First-principles data

Calculations on an O atom (bonded to 1 In, 1 Ga and 1 Zn; 3.71 Å from the defect) at interstitial H (charge -1; as a hydroxyl; nearest metals Ga at 2.5 Å, Zn at 2.6 Å, Zn at 2.6 Å, Zn at 2.9 Å and Ga at 2.9 Å) in amorphous phase of In-Ga-Zn-O with 1:1:4 cation stoichiometry with DFT (r2SCAN) (remark: not checked against measurements; a learned potential made the glass; it may ionize in a larger cell; metals trap two of the electrons, and in HSE06 such forms are almost never as stable as charge +1; without the cell's charged background, about 0.2 eV higher per unit of positive charge; with the core hole its sign may differ) yield an initial-state oxygen 1s core-electron binding energy minus its mean value in the film without defects of -0.30 eV and an initial-state O 1s core-level binding energy shift relative to the same atom in the defect-free structure of -0.02 eV. Calculations on the band of the skeletal bend at CH bonded to two C and Hf (mixed with the skeletal bend at C bonded to three C and Hf; Hf-C stretch of C bonded to three C and Hf; the 3rd highest in wavenumber of 3 such; 2 modes per cell) at the reacting site after the step O-H* + Hf(MeCp)2Me(OMe) → O-Hf(MeCp)2Me* + MeOH on α-cristobalite SiO2(101) surface with 4.9 single silanol groups per nm² (A_cell = 1.6 nm²) with DFT (PBEsol) (remark: not checked against measurements; the product may have lower forms) yield an infrared intensity per cell for polarization perpendicular to the surface of 1.4 km/mol. With DFT (r2SCAN), we obtain for an In atom (bonded to 4 O and 1 H; to 4 O without the defect; 1.86 Å from the defect) at an O vacancy holding two H (charge +2; as one H on metal and a hydroxyl; the missing O was bonded to 1 In and 3 Zn; nearest metals Zn at 1.7 Å, In at 1.9 Å, Zn at 2.2 Å, Zn at 2.7 Å and In at 3.3 Å) in amorphous In-Zn oxide (In:Zn = 1:2) (remark: not checked against measurements; a learned potential made the glass; without the cell's charged background, about 0.2 eV higher per unit of positive charge; with the core hole its sign may differ) an initial-state indium 1s core-electron binding energy minus its mean value in the film without defects of 0.72 eV and an initial-state In 1s core-level binding energy shift relative to the same atom in the defect-free structure of 0.33 eV. With RPBE on r2SCAN+rVV10 geometries, we obtain for (111)-oriented polar orthorhombic Hf0.5Zr0.5O2 (space group Pca2_1) between short-circuited (0001)-oriented ruthenium electrodes (6 cation planes thick, ordered alloy, hcp Ru strained to fit the film, abrupt single-domain model, polarization counted from cubic fluorite, with Mg in place of all the outermost cations and 1 O removed for each outermost cation at its top interface, at the bottom electrode) (remark: the same calculation in r2SCAN+rVV10 missed its lab check; includes any change in the interface's bonding) an electron barrier change ΔΦn upon polarization switching (away from the electrode minus toward it) of -0.22 eV. With RPBE//rev-vdW-DF2, we obtain for the reaction 5 Mo(C6H6)2(g) + 3/2 Si2H6(g) → Mo5Si3(s) + 10 C6H6(g) + 9/2 H2(g) (remark: this method missed its lab check, putting depositions too far uphill) a reaction energy (electronic) of -12.41 eV, a ΔG at 200 °C with each gas at 1 bar of -17.73 eV, a ΔG at 300 °C with each gas at 1 bar of -18.80 eV and a ΔG at 400 °C with each gas at 1 bar of -19.87 eV. With DFT (r2SCAN), we obtain for an O atom (bonded to 3 In and 1 Ga; 3.08 Å from the defect) at an O vacancy (charge 0; the missing O was bonded to 3 In and 1 Zn; nearest metals In at 2.0 Å, In at 2.1 Å, Zn at 2.5 Å, In at 2.7 Å and Zn at 2.9 Å) in amorphous phase of In-Ga-Zn-O with 3:1:1 cation stoichiometry (remark: not checked against measurements; a learned potential made the glass; it may ionize in a larger cell; with the core hole its sign may differ) an initial-state oxygen 1s core-electron binding energy minus its mean value in the film without defects of 0.30 eV and an initial-state O 1s core-level binding energy shift relative to the same atom in the defect-free structure of -0.02 eV. With DFT (r2SCAN), we obtain for the V_Al–Br complex in AlRu (Pm-3m) (Br coordination: 8 Ru + 6 Al) a Br Bader charge of -0.32 e and a Br Bader volume of 14.2 Å³. With r2SCAN on HSE06 geometries, we obtain for Ga on Si's site next to O on C's site in 4H-SiC (P63mc) (4H polytype, charge 0, spin 1/2, on the hexagonal site of Si and the quasi-cubic site of C, about C1 symmetry, nucleus: Si with 4 C at 1.84 to 1.89 Å, 3.15 Å from the atom with the most spin) a local spin population from Voronoi analysis of 0.018 electrons. Calculations on the gas-phase formation of HfClI3 and TiCl3I from HfI4 and TiCl4 via ligand exchange with r2SCAN-D4//ωB97X-D3(BJ) (remark: not checked against measurements) yield a 298 K reaction enthalpy of -7.2 kJ mol⁻¹. With PBEsol ΔSCF on r2SCAN+rVV10 geometries, we obtain for a C atom (in C2H5Al; bonded to 2 H, C and Al) of reacted AlEt3 (split into C2H5Al (on Pt) and 2 × C2H5 (on Pt)) on bare (111)-oriented platinum surface (adsorbed at a surface density of 0.94 × 10¹⁴ per cm²) (remark: not checked against measurements; other products may be lower) a core-level C 1s binding-energy shift (relative to C bonded to 2 H, C and Al in gaseous AlEt3, after adding the adsorbate-free surface's work function) of -0.19 eV. Calculations on the complex formed by a F atom occupying an O lattice site and a C atom occupying an O lattice site in HfO4Zr (Pc) (polar orthorhombic phase, Hf and Zr in alternate (001) planes, charge -2, spin 1/2, on the O site with 1 Hf and 2 Zr at a mean 2.11 Å and the O site with 2 Hf and 2 Zr at a mean 2.19 Å, about C1 symmetry, nucleus: Zr with 7 O at 2.08 to 2.22 Å, 3.31 Å from the atom with the most spin) with PBEsol on HSE06 geometries (remark: hardly checked against measurements for such a metal; the orbital term is left out, and may be large; the isotropic part lacks core polarization) yield an axial hyperfine parameter b of ⁹¹Zr (defined by A∥ = a + 2b) of -5.48 MHz. With r2SCAN+rVV10//rev-vdW-DF2, we obtain for the reaction Ru(chd)(CO)3* → Ru(cyclo[CH2CHCHCHCHCH])(CO)3* + H* on Ru/Si-terminated CsCl-type RuSi(110) (chd: 1,3-cyclohexadiene) (remark: this method puts whole depositions too far uphill; an adsorbate's ring lies on the surface, and has nearly left its metal) a reaction energy E_rxn, non-interacting separate adsorbates of 0.04 eV. Calculations on a surface Ni atom (bonded to H and 9 Ni; level with the adsorbate-free surface's top heavy atom; one of 2 alike) beside the adsorbed product of the step NH3 → NH2* + H* (NH3 dissociates at a bond to H) on bare Ni(111) (coverage 1.20 per nm²) with RPBE ΔSCF on r2SCAN+rVV10 geometries (remark: the product may have lower forms; about the mean of a spin-split line) yield a Ni 2p3/2 relative binding energy (substrate line set to zero) of -0.21 eV. Calculations on the TS of the protolysis WCl2F3(g) + HF(g) → WClF4(g) + HCl(g) (S = 1/2 pathway) with ωB97X-D3(BJ) yield a d(W–Cl) of the breaking bond of 2.54 Å, an order of the breaking tungsten-chlorine bond from Mayer analysis of 0.53, a d(H–F) of the breaking bond of 1.26 Å, an order of the breaking hydrogen-fluorine bond from Mayer analysis of 0.33, a distance between the W and F atoms of the bond being made of 2.05 Å and a W–F Mayer bond order (forming bond) of 0.57. With rev-vdW-DF2, we obtain for the reaction Hhfac* → hfac* + H* on Al/Cu-terminated η2-CuAl(001) (axes b < c < a) (Hhfac: hexafluoroacetylacetone (enol), hfac: hexafluoroacetylacetonate) (remark: not checked against measurements) a reaction energy E_rxn, non-interacting separate adsorbates of -0.30 eV. With DFT (r2SCAN), we obtain for the complex formed by a vanadium interstitial and an Au substitutional in Si (total magnetic moment 2 μB for q = 0 and 3 μB for q = -1) (remark: such energies were too low in their lab check) a photon energy of vertical emission on electron capture at charge 0, if radiative of 0.12 eV, a vertical photoionization energy for electron emission from charge state -1 of 0.25 eV, a vertical emission energy for recombination of a valence band hole with the defect in charge state -1 of 0.53 eV and an E_abs for hole photoemission to the valence band from q = 0 (vertical) of 0.65 eV.